DFT results

Task: estimate the PET-OMAD-S (machine-learned potential) result for In2GaAlP3Sb (space group Cm) (-2% biaxial strain in the (001) plane).
Answer: min. optical phonon freq. at Γ (imag. as negative) 49.22 cm^-1